Computed values

Compound & Symmetry & System & Theory & Remark & Result \\
\hline
Cr2Al & P-3m1 & (10-10) surface, 3.5 Å film & r²SCAN & doubtful & avg. NN distance rNN 2.081 Å; minimum interatomic distance 1.852 Å \\
LaYRuCu & F-43m & (110) surface, 9.8 Å film & r²SCAN & - & avg. NN distance rNN 2.727 Å; separation of the film's two opposite outermost atomic planes 7.827 Å; minimum interatomic distance 2.492 Å \\
(100)-oriented monoclinic UBaTe4 surface & No. 12 & slab thickness = 12.3 Å & GGA-PBEsol & - & avg. NN distance rNN 3.055 Å; separation of the film's two opposite outermost atomic planes 10.04 Å; minimum interatomic distance 2.853 Å \\
(110)-oriented cubic OsLaRb2O6 surface & No. 225 & slab thickness = 6.0 Å & r²SCAN & - & avg. NN distance rNN 2.094 Å; separation of the film's two opposite outermost atomic planes 5.121 Å; minimum interatomic distance 1.752 Å \\
Zr5CaN6 & - & (010) slab, ~15 Å thick ({110} of the parent cubic lattice), outermost N replaced by O & GGA-PBEsol & - & avg. NN distance rNN 2.230 Å; vertical height h between the lowest and highest atoms 12.80 Å; substituent–host nearest-neighbor distance in the film 2.194 Å \\
(110)-oriented tetragonal GaAu2Sb surface & No. 122 & slab thickness = 8.0 Å & GGA-PBEsol & - & avg. NN distance rNN 2.591 Å; separation of the film's two opposite outermost atomic planes 7.145 Å; minimum interatomic distance 2.477 Å \\
(10-10)-oriented trigonal Co2Ru3 surface & No. 164 & slab thickness = 9.1 Å & GGA-PBEsol & - & avg. NN distance rNN 2.480 Å; separation of the film's two opposite outermost atomic planes 7.636 Å; minimum interatomic distance 2.364 Å \\
(10-11)-oriented ilmenite-type SnCaO3 surface & - & slab thickness = 18.2 Å & HSE & - & avg. NN distance rNN 2.076 Å; separation of the film's two opposite outermost atomic planes 17.59 Å; minimum interatomic distance 1.924 Å \\
(100)-oriented orthorhombic Al3Ag surface & No. 59 & slab thickness = 8.7 Å & r²SCAN & - & avg. NN distance rNN 2.714 Å; separation of the film's two opposite outermost atomic planes 7.282 Å; minimum interatomic distance 2.660 Å \\
(100)-oriented monoclinic TiHf5N5 surface & No. 12 & slab thickness = 4.7 Å & r²SCAN & - & avg. NN distance rNN 2.138 Å; separation of the film's two opposite outermost atomic planes 3.242 Å; minimum interatomic distance 2.103 Å \\
Sc2NiAl & - & (110) film, about 9 Å thick, with In for the outermost Al & GGA-PBEsol & - & avg. NN distance rNN 2.643 Å; vertical height h between the lowest and highest atoms 7.096 Å; substituent–host nearest-neighbor distance in the film 2.923 Å \\
(010)-oriented monoclinic Al3Ga2Ag surface & No. 12 & slab thickness = 8.7 Å & r²SCAN & - & avg. NN distance rNN 2.738 Å; separation of the film's two opposite outermost atomic planes 6.932 Å; minimum interatomic distance 2.714 Å \\
(110)-oriented orthorhombic IrGeP surface & No. 31 & slab thickness = 10.1 Å & r²SCAN & - & avg. NN distance rNN 2.327 Å; separation of the film's two opposite outermost atomic planes 8.640 Å; minimum interatomic distance 2.237 Å \\
TiTaMoRh & F-43m & (110) surface, 8.8 Å film & r²SCAN & - & avg. NN distance rNN 2.639 Å; separation of the film's two opposite outermost atomic planes 6.585 Å; minimum interatomic distance 2.608 Å \\
In2Al2P3As & P3m1 & (11-20) surface, 4.0 Å film & HSE & - & avg. NN distance rNN 2.381 Å; separation of the film's two opposite outermost atomic planes 2.612 Å; minimum interatomic distance 2.295 Å \\
(11-20)-oriented rhombohedral Al3Ag3Co surface & No. 160 & slab thickness = 4.3 Å & r²SCAN & doubtful: the cells may differ in a second way, such as a distortion that only some of them made, so their differences needn't come from the stated change & avg. NN distance rNN 2.528 Å \\
CuGaAl & P4/nmm & (101) surface, 9.9 Å film & r²SCAN & - & avg. NN distance rNN 2.444 Å; separation of the film's two opposite outermost atomic planes 7.903 Å; minimum interatomic distance 2.410 Å \\
(110)-oriented monoclinic Nb10Ta surface & No. 12 & slab thickness = 9.6 Å & r²SCAN & - & avg. NN distance rNN 2.690 Å; separation of the film's two opposite outermost atomic planes 8.922 Å; minimum interatomic distance 2.608 Å \\
(100)-oriented tetragonal Ga5PAs4 surface & No. 119 & slab thickness = 6.0 Å & HSE & - & avg. NN distance rNN 2.419 Å; separation of the film's two opposite outermost atomic planes 4.481 Å; minimum interatomic distance 2.357 Å \\
KMnCl3 & P4/mbm & (100) surface, 6.9 Å film & HSE & not the ground state & avg. NN distance rNN 2.572 Å; separation of the film's two opposite outermost atomic planes 6.138 Å; minimum interatomic distance 2.343 Å \\
(110)-oriented tetragonal Ni4Fe5Mn surface & No. 99 & slab thickness = 6.9 Å & GGA-PBEsol & - & avg. NN distance rNN 2.431 Å; separation of the film's two opposite outermost atomic planes 6.012 Å; minimum interatomic distance 2.408 Å \\
(010)-oriented monoclinic CaKBrI2 surface & No. 11 & slab thickness = 4.6 Å & r²SCAN & - & avg. NN distance rNN 2.927 Å; separation of the film's two opposite outermost atomic planes 4.113 Å; minimum interatomic distance 2.710 Å \\
(100)-oriented monoclinic AlPd8Fe2 surface & No. 12 & slab thickness = 19.8 Å & r²SCAN & - & avg. NN distance rNN 2.580 Å; separation of the film's two opposite outermost atomic planes 18.43 Å; minimum interatomic distance 2.455 Å \\
(010)-oriented monoclinic Ba4SiCl4 surface & No. 12 & slab thickness = 9.3 Å & HSE & - & avg. NN distance rNN 3.068 Å; separation of the film's two opposite outermost atomic planes 7.180 Å; minimum interatomic distance 3.019 Å \\